{"formula": "ordered Mg0.2Hg0.8S0.2Te0.8", "sg": "Imm2, no. 44", "xc": "PET-OMat-S (machine-learned potential)", "ΔHf [eV/atom]": -0.33}
{"formula": "Hf2VC3 (hafnium vanadium carbide)", "sg": "I4/mmm, no. 139", "case": "(110) slab, t_film = 4.5 Å", "xc": "r2SCAN", "electron work function [eV]": 3.17}